Simulation summary

formula, system, theory, remark, distance from Ni to its nearest atom [Å]
nickel interstitial in amorphous ZrSiO4, "charge +3, mean over cells' lowest sites", DFT-r2SCAN, this method missed its lab check; a learned potential made the glass; charge or spin leaves the guest in some cells; an electronic state is unsure, 1.82